Relaxed structures from a DFT study of a free-standing (-111) film of 6 cation layers cut from monoclinic (P21/c) Hf0.5Zr0.5O2; Hf and Zr in alternate planes, bare, doped with 1 Ca for Hf and 1 O vacancy per 44 Å² cell

They can include metastable forms, forms that only their symmetry keeps from distorting, and reference structures, such as a clean host or a free molecule. Many lattices were held, and may come from another functional. Learned potentials proposed many of the starting structures, and made any amorphous part.

A film (1 Ca, 11 Hf, 47 O and 12 Zr atoms), relaxed in r2SCAN+rVV10:
71
Lattice="6.7262 0 0 3.2387 6.5365 0 0 0 31.9" pbc="T T F"
O 8.468 4.442 7.021
O 5.525 3.594 7.467
O 0.238 0.264 7.571
O 3.371 2.404 7.884
Zr 3.502 4.538 7.883
O 4.005 0.046 8.216
Hf 5.359 1.648 8.187
Zr 2.046 0.941 8.449
Hf 7.107 4.533 8.471
O 7.308 2.393 8.966
O 5.132 5.491 9.165
O 2.326 4.611 9.51
O 5.095 1.951 10.141
O 2.341 1.224 10.53
O 6.857 4.336 10.747
Zr 7.077 2.149 11.075
O 0.166 0.091 11.177
Hf 5.349 5.709 11.297
Zr 8.819 5.076 11.493
O 4.06 4.159 11.631
Hf 3.827 2.142 11.769
O 7.303 6.499 12.063
O 1.873 3.044 12.286
O 5.758 2.238 12.639
O 5.123 6.146 13.313
O 9.066 5.344 13.702
O 3.592 1.93 13.904
Zr 7.074 6.258 14.213
O 6.886 4.214 14.321
Hf 2.099 3.339 14.482
Zr 5.579 2.663 14.646
O 7.536 1.766 14.763
Hf 3.839 6.278 14.9
O 4.071 4.087 15.219
O 5.353 0.653 15.436
O 5.774 6.367 15.801
O 1.881 3.735 16.466
O 5.836 2.938 16.857
O 3.596 6.067 17.05
Zr 3.852 3.861 17.364
O 3.66 1.817 17.506
Hf 5.596 0.931 17.63
Zr 2.346 0.257 17.804
O 7.544 5.9 17.919
Hf 7.318 3.877 18.065
O 0.836 1.682 18.387
O 5.357 4.79 18.588
O 2.535 3.976 18.927
O 5.405 1.288 19.643
O 2.585 0.537 20.028
O 7.086 3.653 20.21
Zr 7.323 1.447 20.536
O 3.679 5.956 20.742
Hf 5.602 5.062 20.847
Zr 2.361 4.382 20.921
O 4.294 3.477 21.015
Hf 4.086 1.465 21.205
O 7.622 5.831 21.456
O 2.094 2.362 21.762
O 6.042 1.675 22.192
O 5.533 5.296 22.848
O 2.483 4.55 23.076
O 3.778 1.156 23.249
Zr 7.464 5.536 23.573
Hf 2.345 2.572 23.87
Zr 5.752 1.953 24.19
O 7.154 3.645 24.37
O 1.072 1.205 24.548
Ca 3.988 5.489 24.485
O 4.082 3.115 24.849
O 5.413 0.042 24.879

A film (1 Ca, 11 Hf, 47 O and 12 Zr atoms), relaxed in r2SCAN+rVV10:
71
Lattice="6.7262 0 0 3.2387 6.5365 0 0 0 31.9" pbc="T T F"
O 8.609 4.299 6.99
O 5.664 3.459 7.438
O 0.378 0.138 7.539
O 3.51 2.286 7.895
Zr 3.64 4.411 7.855
Hf 5.497 1.516 8.159
O 7.373 6.453 8.151
Zr 2.185 0.809 8.425
Hf 7.245 4.406 8.438
O 7.448 2.264 8.945
O 5.27 5.361 9.136
O 2.453 4.522 9.472
O 5.24 1.783 10.117
O 2.481 1.079 10.508
O 6.996 4.203 10.716
Zr 7.212 2.013 11.05
O 3.549 6.499 11.195
Hf 5.489 5.569 11.274
Zr 8.959 4.938 11.462
O 4.186 4.017 11.556
Hf 3.97 2.005 11.744
O 7.446 6.358 12.05
O 2.012 2.908 12.257
O 5.888 2.16 12.609
O 5.278 5.92 13.299
O 9.202 5.179 13.686
O 3.738 1.772 13.873
Zr 7.216 6.099 14.194
O 7.039 4.07 14.409
Hf 2.244 3.169 14.452
O 0.928 1.59 14.642
Zr 5.721 2.501 14.641
Hf 3.981 6.114 14.878
O 4.21 3.92 15.218
O 5.491 0.493 15.438
O 5.903 6.328 15.762
O 2.051 3.364 16.456
O 5.968 2.719 16.874
O 3.753 5.874 17.015
Zr 3.964 3.657 17.386
Hf 5.752 0.71 17.639
O 7.646 5.674 17.745
Zr 2.493 0.059 17.78
O 3.854 1.622 17.764
Hf 7.512 3.667 18.054
O 0.956 1.465 18.412
O 5.493 4.618 18.635
O 2.657 3.923 18.848
O 5.658 0.639 19.747
O 2.651 0.267 20.003
O 7.202 3.359 20.181
Zr 0.803 1.271 20.577
Zr 5.766 4.735 20.804
O 4.432 3.234 20.873
Ca 2.432 4.313 20.998
Hf 4.231 1.271 21.122
O 7.466 5.744 21.703
O 4.152 5.803 21.802
O 2.249 2.016 21.892
O 6.203 1.626 22.08
O 5.952 4.227 23.126
O 4.132 1.184 23.253
O 2.24 4.247 23.347
Zr 7.446 5.697 23.704
Hf 4.087 5.269 23.802
Hf 2.497 2.275 23.917
Zr 5.837 2.231 23.954
O 5.574 6.515 24.448
O 9.284 6.533 24.442
O 4.14 3.294 24.727
O 7.53 2.463 24.91

A film (1 Ca, 11 Hf, 47 O and 12 Zr atoms), relaxed in r2SCAN+rVV10:
71
Lattice="6.7262 0 0 3.2387 6.5365 0 0 0 32.2" pbc="T T F"
O 8.505 4.327 6.995
O 5.561 3.477 7.438
O 0.275 0.145 7.542
O 3.407 2.283 7.845
Zr 3.539 4.419 7.857
Hf 5.396 1.53 8.156
O 7.284 6.464 8.2
Zr 2.083 0.825 8.419
Hf 7.143 4.414 8.443
O 7.344 2.275 8.934
O 5.167 5.374 9.136
O 2.365 4.481 9.484
O 5.13 1.844 10.109
O 2.375 1.111 10.499
O 6.892 4.219 10.717
Zr 7.113 2.035 11.044
O 3.438 6.511 11.132
Hf 5.384 5.594 11.265
Zr 8.854 4.965 11.463
O 4.098 4.046 11.615
Hf 3.862 2.026 11.738
O 7.334 6.384 12.026
O 1.909 2.93 12.258
O 5.795 2.107 12.61
O 5.152 6.058 13.276
O 9.092 5.241 13.666
O 3.622 1.814 13.871
Zr 7.103 6.148 14.182
O 6.917 4.1 14.259
Hf 2.13 3.229 14.444
Zr 5.603 2.562 14.611
O 0.849 1.663 14.768
Hf 3.865 6.165 14.862
O 4.092 3.98 15.164
O 5.387 0.549 15.402
O 5.804 6.21 15.77
O 1.913 3.694 16.429
O 5.841 2.879 16.811
O 3.614 5.948 17.012
Zr 3.874 3.764 17.33
O 3.672 1.709 17.356
Hf 5.627 0.842 17.585
Zr 2.345 0.201 17.744
Hf 7.356 3.748 18.007
O 7.59 5.804 17.96
O 0.85 1.607 18.244
O 5.356 4.691 18.576
O 2.622 3.79 18.965
O 5.317 1.346 19.568
O 2.655 0.437 19.943
O 7.112 3.727 20.143
Ca 7.373 1.457 20.611
Hf 5.716 5.124 20.673
O 3.756 5.661 20.708
Zr 2.23 4.468 20.874
Zr 4.152 1.3 21.146
O 2.566 2.572 21.623
O 7.566 5.847 21.554
O 5.715 2.277 22.072
O 5.46 5.109 22.719
O 2.455 4.607 23.073
O 3.812 1.085 23.376
O 0.994 1.045 23.531
Hf 2.404 2.625 23.708
Zr 7.249 5.546 23.935
Zr 5.767 1.994 24.03
Hf 4.095 5.575 24.152
O 7.305 3.427 24.433
O 4.126 3.351 24.621
O 5.73 0.014 24.791
O 5.762 5.781 25.205

A film (1 Ca, 11 Hf, 47 O and 12 Zr atoms), relaxed in r2SCAN+rVV10:
71
Lattice="6.7262 0 0 3.2387 6.5365 0 0 0 31.9" pbc="T T F"
O 8.526 4.378 7.002
O 5.58 3.539 7.451
O 0.293 0.22 7.556
O 3.426 2.372 7.924
Zr 3.557 4.495 7.867
Hf 5.412 1.598 8.175
O 7.285 6.535 8.153
Zr 2.099 0.891 8.44
Hf 7.161 4.489 8.449
O 7.363 2.346 8.962
O 5.186 5.443 9.15
O 2.366 4.615 9.482
O 5.157 1.855 10.135
O 2.396 1.157 10.524
O 6.912 4.282 10.731
Zr 7.126 2.091 11.068
O 0.227 0.042 11.218
Hf 5.405 5.647 11.29
Zr 8.876 5.017 11.475
O 4.099 4.093 11.562
Hf 3.887 2.083 11.76
O 7.363 6.436 12.067
O 1.928 2.987 12.272
O 5.802 2.245 12.626
O 5.195 5.988 13.315
O 9.116 5.253 13.7
O 3.653 1.846 13.888
Zr 7.132 6.173 14.209
O 6.956 4.144 14.44
Hf 2.159 3.243 14.46
O 0.843 1.663 14.645
Zr 5.638 2.57 14.663
Hf 3.891 6.191 14.893
O 4.125 3.995 15.227
O 5.405 0.565 15.458
O 5.815 6.41 15.775
O 1.973 3.411 16.471
O 5.888 2.787 16.895
O 3.659 5.951 17.023
Zr 3.885 3.727 17.381
Hf 5.66 0.769 17.694
Zr 2.4 0.161 17.784
O 3.779 1.693 17.759
O 7.556 5.739 17.781
Hf 7.442 3.724 18.065
O 0.843 1.524 18.447
O 5.4 4.708 18.605
O 2.595 3.984 18.861
O 5.566 0.648 19.834
O 2.564 0.389 19.993
O 7.103 3.417 20.171
Zr 0.711 1.364 20.636
Zr 5.655 4.835 20.692
O 4.421 3.293 21.002
Ca 2.373 4.5 20.996
Hf 4.102 1.297 21.264
O 2.187 2.236 21.811
O 7.203 5.645 21.8
O 4.311 5.941 21.934
O 6.035 1.526 22.197
O 2.464 4.574 23.247
O 3.855 1.138 23.358
Hf 2.382 2.601 23.801
Zr 7.411 5.569 23.891
Hf 3.995 5.716 24.019
O 7.149 3.496 24.085
Zr 5.761 1.998 24.152
O 1.061 1.168 24.381
O 4.173 3.317 24.628
O 5.744 5.574 24.867
O 8.929 6.529 24.898

A film (1 Ca, 11 Hf, 47 O and 12 Zr atoms), relaxed in r2SCAN+rVV10:
71
Lattice="6.7262 0 0 3.2387 6.5365 0 0 0 32.3" pbc="T T F"
O 8.516 4.346 6.986
O 5.574 3.496 7.43
O 0.287 0.164 7.536
O 3.42 2.303 7.84
Zr 3.551 4.44 7.848
Hf 5.408 1.549 8.149
O 7.296 6.483 8.192
Zr 2.096 0.843 8.412
Hf 7.156 4.433 8.436
O 7.357 2.294 8.926
O 5.181 5.392 9.128
O 2.378 4.501 9.475
O 5.143 1.862 10.102
O 2.389 1.13 10.492
O 6.905 4.237 10.71
Zr 7.127 2.053 11.037
O 3.452 6.53 11.126
Hf 5.398 5.613 11.258
Zr 8.868 4.982 11.455
O 4.111 4.064 11.606
Hf 3.877 2.045 11.731
O 7.348 6.402 12.019
O 1.922 2.948 12.254
O 5.809 2.126 12.602
O 5.167 6.068 13.269
O 9.108 5.256 13.663
O 3.637 1.835 13.866
Zr 7.114 6.164 14.174
O 6.931 4.116 14.261
Hf 2.144 3.247 14.44
Zr 5.619 2.576 14.606
O 0.862 1.677 14.751
Hf 3.885 6.183 14.859
O 4.107 3.997 15.168
O 5.392 0.558 15.399
O 5.826 6.241 15.763
O 1.918 3.696 16.437
O 5.882 2.844 16.79
O 3.624 5.995 17.003
Zr 3.891 3.771 17.327
O 3.674 1.72 17.376
Hf 5.613 0.853 17.562
Zr 2.362 0.178 17.767
Hf 7.356 3.799 18.006
O 7.608 5.836 17.999
O 0.807 1.596 18.339
O 5.42 4.699 18.41
O 2.704 3.893 18.994
O 5.328 1.407 19.589
O 2.504 0.556 19.934
O 7.189 3.553 20.094
Zr 7.323 1.45 20.459
Ca 5.503 4.896 20.707
O 3.468 5.999 20.74
Zr 8.885 4.5 20.921
Hf 4.041 1.173 21.155
O 7.471 5.786 21.547
O 2.415 2.479 21.614
O 5.825 2.031 21.989
O 5.379 5.052 22.894
O 2.459 4.554 23.065
O 3.801 1.083 23.301
O 0.989 1 23.705
Hf 2.37 2.587 23.736
Zr 5.759 1.894 24.02
Zr 7.146 5.481 23.951
Hf 4.073 5.5 24.286
O 7.254 3.394 24.405
O 4.069 3.265 24.692
O 8.89 6.516 24.802
O 5.762 5.762 25.314

A film (1 Ca, 11 Hf, 47 O and 12 Zr atoms), relaxed in r2SCAN+rVV10:
71
Lattice="6.7262 0 0 3.2387 6.5365 0 0 0 32.2" pbc="T T F"
O 8.577 4.364 6.976
O 5.633 3.515 7.419
O 0.349 0.177 7.525
O 3.481 2.313 7.818
Zr 3.613 4.453 7.835
Hf 5.469 1.565 8.138
O 7.36 6.498 8.195
Zr 2.155 0.861 8.404
Hf 7.216 4.447 8.425
O 7.414 2.309 8.912
O 5.24 5.41 9.122
O 2.443 4.499 9.463
O 5.2 1.891 10.089
O 2.445 1.154 10.483
O 6.964 4.258 10.695
Zr 7.178 2.073 11.027
O 0.27 0.01 11.1
Hf 5.456 5.636 11.245
Zr 8.924 5.003 11.435
O 4.175 4.089 11.606
Hf 3.939 2.069 11.721
O 7.404 6.427 11.996
O 1.974 2.967 12.242
O 5.872 2.134 12.597
O 5.221 6.13 13.269
O 9.176 5.265 13.618
O 3.683 1.882 13.849
Zr 7.188 6.188 14.149
O 6.966 4.138 14.193
Hf 2.179 3.279 14.406
Zr 5.655 2.605 14.616
O 0.941 1.724 14.842
Hf 3.925 6.222 14.825
O 5.478 0.585 15.237
O 4.1 4.028 15.178
O 6.015 6.298 15.833
O 8.602 3.868 16.406
O 5.807 2.978 16.771
O 3.763 6.005 16.923
Zr 3.877 3.888 17.304
Ca 5.56 0.804 17.534
O 3.515 1.884 17.543
Zr 2.238 0.354 17.733
Hf 7.329 3.654 17.99
O 7.563 1.699 18.387
O 5.691 4.915 18.455
O 2.407 4.426 18.788
O 5.42 1.064 19.722
O 2.573 0.489 19.958
O 7.113 3.562 20.151
Zr 7.273 1.375 20.531
O 4.251 3.414 20.679
Hf 5.628 4.997 20.738
O 3.722 5.904 20.824
Zr 2.33 4.376 20.9
Hf 4.098 1.386 21.17
O 7.522 5.736 21.509
O 2.146 2.344 21.716
O 5.995 1.782 22.127
O 5.404 5.092 22.755
O 2.55 4.522 23.066
O 3.849 1.093 23.292
Hf 2.391 2.546 23.775
Zr 7.275 5.461 23.847
O 1.078 0.97 24.041
Zr 5.814 1.84 24.112
O 7.267 3.394 24.312
Hf 4.142 5.437 24.29
O 4.139 3.244 24.707
O 8.921 6.419 24.813
O 5.881 5.617 25.224

A film (1 Ca, 11 Hf, 47 O and 12 Zr atoms), relaxed in r2SCAN+rVV10:
71
Lattice="6.7262 0 0 3.2387 6.5365 0 0 0 32.3" pbc="T T F"
O 8.558 4.355 7.016
O 5.59 3.564 7.444
O 0.32 0.247 7.548
Zr 3.574 4.534 7.892
O 4.02 0.033 8.002
O 3.453 2.443 8.095
Hf 5.434 1.617 8.153
Hf 7.172 4.529 8.441
Zr 2.121 0.912 8.451
O 7.38 2.379 8.962
O 5.209 5.47 9.174
O 9.064 4.82 9.476
O 5.209 1.71 10.121
O 2.4 1.129 10.539
O 6.934 4.288 10.73
Zr 7.14 2.084 11.088
Hf 5.423 5.636 11.333
O 4.068 4.083 11.428
O 0.276 0.037 11.489
Zr 8.868 5.006 11.491
Hf 3.963 2.085 11.723
O 7.351 6.446 12.093
O 1.962 2.98 12.302
O 5.823 2.364 12.54
O 5.299 5.625 13.431
O 8.842 5.112 13.805
O 3.692 1.779 13.859
Zr 7.148 6.347 14.262
Zr 2.282 3.109 14.515
O 1.018 1.557 14.699
Ca 5.696 2.651 14.731
Hf 3.869 6.102 14.951
O 3.997 3.999 15.326
O 5.446 0.49 15.499
O 5.855 6.082 15.832
O 8.435 3.69 16.401
O 5.783 2.867 17.029
O 3.641 5.982 17.076
O 3.605 1.716 17.374
Zr 3.841 3.775 17.432
Hf 5.593 0.853 17.632
Zr 2.346 0.185 17.837
O 7.542 5.839 18.031
Hf 7.296 3.807 18.099
O 0.825 1.593 18.396
O 5.332 4.73 18.647
O 2.516 3.83 18.965
O 5.355 1.281 19.648
O 2.564 0.49 20.027
O 7.065 3.579 20.247
Zr 7.307 1.386 20.528
O 3.613 5.887 20.625
Hf 5.567 4.991 20.806
Zr 2.302 4.364 21.002
O 4.272 3.424 21.111
Hf 4.075 1.378 21.235
O 7.5 5.746 21.553
O 2.093 2.297 21.784
O 6.024 1.549 22.164
O 5.293 5.424 22.783
O 2.53 4.57 23.128
O 3.821 1.148 23.349
Hf 2.362 2.58 23.83
Zr 7.234 5.528 23.872
Zr 5.782 1.87 24.138
O 7.162 3.454 24.109
O 1.065 1.081 24.371
Hf 4.107 5.502 24.38
O 4.117 3.295 24.743
O 8.874 6.45 24.856
O 5.873 5.581 25.284

A film (1 Ca, 11 Hf, 47 O and 12 Zr atoms), relaxed in r2SCAN+rVV10:
71
Lattice="6.7262 0 0 3.2387 6.5365 0 0 0 32.2" pbc="T T F"
O 8.546 4.254 6.996
O 5.561 3.488 7.406
O 0.298 0.2 7.504
Zr 3.548 4.475 7.884
O 7.216 6.531 7.889
Hf 5.415 1.556 8.133
O 3.441 2.416 8.213
Zr 2.094 0.853 8.402
Hf 7.143 4.481 8.403
O 7.355 2.323 8.943
O 5.208 5.416 9.114
O 9.005 4.904 9.426
O 5.227 1.596 10.113
O 2.315 1.037 10.492
O 6.91 4.189 10.684
Zr 7.113 2.005 11.071
O 4.022 4.005 11.262
Hf 5.413 5.529 11.303
Zr 8.833 4.955 11.457
Hf 3.869 2.017 11.631
O 3.539 6.509 11.681
O 7.336 6.436 11.965
O 1.946 2.92 12.197
O 5.727 2.315 12.567
O 5.534 5.182 13.319
O 8.662 4.984 13.716
O 3.584 1.722 13.76
Zr 7.064 6.221 14.173
Hf 2.238 3.145 14.471
O 7.459 1.91 14.587
Zr 5.515 2.468 14.643
Ca 3.84 6.104 14.722
O 4.063 3.819 15.204
O 5.302 0.621 15.392
O 5.883 6.237 15.751
O 8.543 3.728 16.362
O 5.861 2.874 16.779
O 3.606 5.968 17.086
O 3.646 1.749 17.4
Zr 3.842 3.815 17.353
Hf 5.615 0.837 17.578
Zr 2.344 0.187 17.731
O 7.552 5.835 17.928
Hf 7.326 3.802 18.018
O 0.842 1.629 18.313
O 5.38 4.691 18.544
O 2.527 3.851 18.898
O 5.395 1.269 19.572
O 2.587 0.481 19.948
O 7.09 3.579 20.17
Zr 7.343 1.385 20.451
O 3.646 5.885 20.552
Hf 5.596 4.989 20.724
Zr 2.33 4.364 20.924
O 4.3 3.419 21.019
Hf 4.1 1.376 21.153
O 7.532 5.747 21.473
O 2.124 2.297 21.706
O 6.053 1.551 22.081
O 5.33 5.407 22.703
O 2.563 4.567 23.053
O 3.853 1.144 23.265
Hf 2.396 2.577 23.753
Zr 7.271 5.524 23.793
O 7.198 3.45 24.038
Zr 5.815 1.867 24.055
O 1.099 1.074 24.281
Hf 4.143 5.499 24.3
O 4.152 3.29 24.663
O 8.908 6.449 24.776
O 5.908 5.581 25.204
